Simulation summary

Compound; System; Theory; Remark; Result
amorphous-phase InGaZnO4; "O atom (bonded to 2 In, 1 Ga and 1 Zn; 3.77 Å from the defect) at interstitial H (charge -1; as H on metal; nearest metals Zn at 1.6 Å, Zn at 1.7 Å, Ga at 2.5 Å, Ga at 2.8 Å and In at 3.5 Å)"; LAK on r2SCAN geometries; "such values missed their lab check; a learned potential made the glass; usually not the lowest form at this charge; includes a lasting rearrangement of the glass"; quadrupole coupling C_Q of ¹⁷O 3.22 MHz
non-crystalline In-Ga oxide of metal composition In:Ga = 3:1; "O atom (bonded to 3 In and 1 Ga; 2.91 Å from the defect) at an O vacancy holding one H (charge +1; as H on metal; the missing O was bonded to 1 In and 2 Ga; nearest metals Ga at 1.8 Å, Ga at 2.2 Å, In at 2.3 Å, In at 3.2 Å and Ga at 3.2 Å)"; r2SCAN; "such values missed their lab check; a learned potential made the glass"; "quadrupole coupling C_Q of ¹⁷O -1.76 MHz; field-gradient asymmetry η 0.38"
amorphous In-Ga-Zn oxide (In:Ga:Zn = 2:1:1); O atom (bonded to 2 In, 1 Ga and 1 Zn at 1.89 to 2.43 Å), defect-free, quenched sample 2; HSE06 on r2SCAN geometries; "such values missed their lab check; a learned potential made the glass"; quadrupole coupling C_Q of ¹⁷O -2.10 MHz